MgTi3Ir2NiIn2 in Amm2 by DFT (PBEsol) => Debye characteristic temperature from elastic data 331.6 K
LiCoFeO3 in C2 by rigid-ion Morse (force field) (remark: doubtful) => Debye characteristic temperature from elastic data 716.5 K
MnNi2Al3 in P4/mmm by DFT (PBEsol) => Debye characteristic temperature from elastic data 556.0 K
NbCu2 in I4/mmm by hybrid DFT (HSE06) => Debye characteristic temperature from elastic data 306.7 K
Fr4MgP2 in R-3m by DFT (r2SCAN) => Debye characteristic temperature from elastic data 93.02 K
Y3Sb2Se in Immm by DFT (PBEsol) => Debye characteristic temperature from elastic data 290.1 K
CdCrRh2 in P4/mmm by DFT (PBEsol) => Debye characteristic temperature from elastic data 407.3 K
MgTiN2 in R-3m by DFT (r2SCAN) => Debye characteristic temperature from elastic data 970.4 K
γ-manganese dioxide in C2/m by DFT (PBEsol) (remark: not the ground state) => Debye characteristic temperature from elastic data 642.2 K
CsKZn2As2 in P-3m1 by DFT (PBEsol) => Debye characteristic temperature from elastic data 247.8 K
Y3CuO6 in P-1 by DFT (r2SCAN) => Debye characteristic temperature from elastic data 500.4 K
SnSi7 in P-4m2 by DFT (PBEsol) => Debye characteristic temperature from elastic data 496.2 K
HgGa2O2Se2 in P1 by DFT (r2SCAN) => Debye characteristic temperature from elastic data 232.2 K
K4Co7O16 in P21 by DFT (PBEsol) => Debye characteristic temperature from elastic data 378.8 K
YMgAsO in P4/nmm by DFT (r2SCAN) => Debye characteristic temperature from elastic data 335.5 K
IrCo5Al6 in Cmmm by DFT (PBEsol) => Debye characteristic temperature from elastic data 572.9 K
Ba2Pd2Ag in C2/c, on the lattice of Sr2Pd2Ag by DFT (r2SCAN) => Debye characteristic temperature from elastic data 185.1 K
Nb2WTiO8 in Cmmm by DFT (r2SCAN) => Debye characteristic temperature from elastic data 603.9 K
SrPdAl2 in P21/m by PET-OMat-S (machine-learned potential) => Debye characteristic temperature from elastic data 301.6 K
MnIrCoPb in F-43m by DFT (PBEsol) => Debye characteristic temperature from elastic data 252.5 K
RbMgBiCl6 in P312 by DFT (PBEsol) => Debye characteristic temperature from elastic data 148.2 K
BaCa3S4 in Cmmm by DFT (r2SCAN) => Debye characteristic temperature from elastic data 379.7 K
Nb11W in Cmmm by DFT (PBEsol) => Debye characteristic temperature from elastic data 243.6 K
ScInGa2O6 in Imm2 by DFT (PBEsol) => Debye characteristic temperature from elastic data 544.1 K
Sc2ZrPd in P4/mmm by DFT (PBEsol) => Debye characteristic temperature from elastic data 328.4 K
In2Al3N4Sb in Imm2 by DFT (r2SCAN) => Debye characteristic temperature from elastic data 454.2 K
TiFeCoGe in F-43m, on the lattice of CrFeCoGe by DFT (PBEsol) => Debye characteristic temperature from elastic data 496.9 K
V5Tl in Cmmm by hybrid DFT (HSE06) => Debye characteristic temperature from elastic data 423.8 K
TiPt3Cu2 in Cmmm by hybrid DFT (HSE06) => Debye characteristic temperature from elastic data 335.4 K
sodium oxide (Na2O) in Pnma by DFT (PBEsol) => Debye characteristic temperature from elastic data 394.3 K
Re2SiGe in P21 by DFT (r2SCAN) => Debye characteristic temperature from elastic data 349.4 K
AuNaS in Cmcm by DFT (PBEsol) => Debye characteristic temperature from elastic data 134.9 K, harmonic mean of the directional hole effective masses 0.746 m_e